Computed values

PET-OMat-S (machine-learned potential) gives CoFe(010) surface (Cmmm) (8.0-Å-thick slab) a surface energy of 2.30 J/m².

PBE predicts that Br<sub>2</sub>Cl<sub>3</sub>Na<sub>5</sub>(001) surface (C2/m) (12.8-Å-thick slab) has an ionization potential of 6.62 eV.

HSEsol gives CCaFKO<sub>3</sub> (P-6m2) a computed widest gap near the Fermi level of 6.014 eV and a computed gap between filled and empty levels of 6.014 eV.

SevenNet-0 (machine-learned potential) gives N<sub>2</sub>NbTa (Pc) a bulk modulus of 324 GPa.

PW91 predicts that the (001) surface of MoGe2 (Pnma) (12.8 Å film) (remark: doubtful: it includes the strain energy of another functional's geometry) has a surface energy of 2.20 J/m².

PBEsol predicts that a (11-20)-oriented film of CaPbTe<sub>2</sub> (film thickness ~9 Å, {110}-oriented with respect to the parent cubic axes) has an electron affinity of 3.31 eV.

LDA predicts that a neutral Ga vacancy in GaS (R-3m) (under +2.4% of biaxial strain in the (0001) plane, 64-atom cell, S-rich) (remark: doubtful: it includes the strain energy of another functional's geometry) has a defect formation energy of 1.13 eV.

HSE06 predicts that AlAsInSb(11-20) surface (R3m) (8.8-Å-thick slab) has an ionization potential of 5.33 eV.